Calculated properties

Q: What does harmonic transition-state theory on rev-vdW-DF2 give for the reaction SiBr3I* → SiBr2I* + Br* on Si-terminated tetragonal WSi2(112) (remark: this method missed its lab check on barriers; an adsorbate has partly split; the barrier may be far too high, as the path may not begin at the reactant's lowest pose; the saddle is mainly another motion than the bond's breaking)?
A: The decadic logarithm of the forward rate coefficient in s⁻¹ at 200 °C is 5.1, the decadic logarithm of the forward rate coefficient in s⁻¹ at 300 °C is 6.3 and the decadic logarithm of the forward rate coefficient in s⁻¹ at 400 °C is 7.3.

Task: estimate the rev-vdW-DF2 with spin-orbit coupling result for a 4-layer stack of H-MoTe2 in AbA BaB AcA CaC stacking (sites lettered from the bottom, anions in capitals) (remark: not checked against measurements).
Answer: layer-resolved CBM weight (layer 1, numbered bottom to top) 23 %, layer-resolved CBM weight (layer 2, numbered bottom to top) 43 %, layer-resolved CBM weight (layer 3, numbered bottom to top) 24 % and layer-resolved CBM weight (layer 4, numbered bottom to top) 9 %